Simulation summary

G0W0 from r2SCAN + r2SCAN relaxation energies predicts that Au on Al's site in Al8SbAs7 (F-43m) (an ordered alloy, on the 16e site with 3 As + 1 Sb neighbours at a mean 2.49 Å) (remark: spin-orbit coupling matters here, and is left out; less sure for a partly filled d or f shell; a charge may not be stable; not converged with the cell's size; not checked against measurements) has a transition level ε(−2/−1) measured from the VBM of 1.63 eV. HISS gives vanadium (V, which isn't a vacancy) on Si's site next to a vacancy of C in 4H-SiC (P63mc) (on the hexagonal site of C and the hexagonal site of Si, net spin 0 μB at charge -1 and 1 μB at charge -2, in a metastable form at charge -2) (remark: this method missed its lab check) a transition level ε(−2/−1) measured from the VBM of 2.93 eV and a transition level ε(−2/−1) measured down from the CBM of 0.75 eV.